Computed values

- Bi$_{4}$Au$_{3}$PdSr$_{2}$ (No. 115): r²SCAN+rVV10 L* 75, colour parameter a* 1, b* 1, C* value in CIELAB color space 2
- NiBaSi$_{3}$ (No. 107): DFT (r2SCAN) L* 75, colour parameter a* -2, b* -3, C* value in CIELAB color space 4
- Mg2NiIn (P63/mmc): DFT (r2SCAN) L* 79, colour parameter a* 4, b* -5, C* value in CIELAB color space 6
- Ga$_{3}$Mg$_{13}$ (No. 38): DFT (r2SCAN) L* 94, colour parameter a* 0.00, b* 0.00, C* value in CIELAB color space 0.00
- Al$_{7}$Au$_{2}$Y$_{3}$ (No. 65): DFT (r2SCAN) L* 77, colour parameter a* -2, b* 0.00, C* value in CIELAB color space 2
- Ni$_{4}$GdB (No. 191): DFT (r2SCAN) L* 82, colour parameter a* -1, b* 3, C* value in CIELAB color space 3
- Bi$_{4}$Mg$_{2}$SrBa (No. 107): r²SCAN+rVV10 L* 62, colour parameter a* -3, b* -14, C* value in CIELAB color space 14
- ZnNa$_{2}$Ge (No. 63): DFT (r2SCAN) L* 78, colour parameter a* -4, b* -2, C* value in CIELAB color space 4
- Au$_{2}$AgCu (No. 123): DFT (r2SCAN) L* 85, colour parameter a* 6, b* 16, C* value in CIELAB color space 17
- Zr$_{10}$Ge$_{7}$ (No. 162): DFT (r2SCAN) L* 74, colour parameter a* 0.00, b* 1, C* value in CIELAB color space 1
- ZnEuSi (No. 194): DFT (r2SCAN) L* 71, colour parameter a* -1, b* 7, C* value in CIELAB color space 7
- GaV$_{4}$C$_{2}$Sb (No. 187): DFT (r2SCAN) L* 79, colour parameter a* -5, b* 8, C* value in CIELAB color space 10
- PtZnSr$_{2}$O$_{6}$ (No. 148): DFT (r2SCAN) L* 39, colour parameter a* 12, b* -9, C* value in CIELAB color space 15
- Zn$_{10}$ScBa (No. 47): DFT (r2SCAN) L* 82, colour parameter a* -1, b* 0.00, C* value in CIELAB color space 1
- IrFeTaTi (No. 216): DFT (r2SCAN) L* 77, colour parameter a* 3, b* 1, C* value in CIELAB color space 3
- CoPt7 (Fm-3m): DFT (r2SCAN) L* 88, colour parameter a* 0.00, b* 3, C* value in CIELAB color space 3